Simulation summary

Ga₀.₇₅Sc₀.₂₅N (wurtzite), Gd content 8.33% of cation sites (zero stress, one Ga₃₂Sc₁₂Gd₄N₄₈ special quasirandom structure (SQS)) was studied in r2SCAN+rVV10, where its mean Born effective charge of Ga (perpendicular to c) equals 2.72 e, its mean Born effective charge of Ga (along c) equals 2.80 e, its mean Born effective charge of Gd (perpendicular to c) equals 3.18 e, its mean Born effective charge of Gd (along c) equals 3.48 e, its mean Born effective charge of Sc (perpendicular to c) equals 3.05 e and its mean Born effective charge of Sc (along c) equals 3.35 e. Experiment gives Mo (bcc, Im-3m) a work function of 4.4 eV (polycrystal). Within DFT-PBEsol, the (301) surface of molybdenum (Im-3m) (vicinal to (100), no surface reconstruction) (remark: not checked against measurements) is found to have a work function of 3.96 eV.